DFT results

## AlCuAg [P3m1]
r2SCAN+rVV10 results
electronic DOS in a window of about ±0.2 eV centered on the Fermi energy: 0.289 states/eV per atom
mean carrier speed at the Fermi energy: 9.588 10⁵ m/s

## AlIn<sub>2</sub>NP<sub>2</sub> [P3m1], pressure: 4.5 GPa
PBEsol results
electronic DOS in a window of about ±0.2 eV centered on the Fermi energy: 0.095 states/eV per atom

## delta-SnAu [P6<sub>3</sub>/mmc], pressure: 1 GPa
LDA (VWN)+SOC results
electronic DOS in a window of about ±0.2 eV centered on the Fermi energy: 0.316 states/eV per atom
mean carrier speed at the Fermi energy: 11.00 10⁵ m/s

## hexagonal VBaSe<sub>3</sub> [P6<sub>3</sub>/mmc], -1% (0001) biaxial strain
PBEsol results
electronic DOS in a window of about ±0.2 eV centered on the Fermi energy: 0.752 states/eV per atom
spin polarization ratio near the Fermi energy: 64.71 %
largest on-site spin moment: 1.096 μ_B